Formula  Space group  Case  Theory  Closest silver–aluminum distance, charge state +1 [angstrom]
ordered Ga<sub>0.875</sub>Al<sub>0.125</sub>As  F-43m, cubic  point defect Ag<sub>i</sub>, ordered phase of the alloy  DD-RSH-CAM  2.61